Computed values

* Sn$_{2}$Au$_{2}$Sr [P4/nmm]: vdW-DF2 (remark: doubtful: it includes the strain energy of another functional's geometry) formation energy -0.36 eV/atom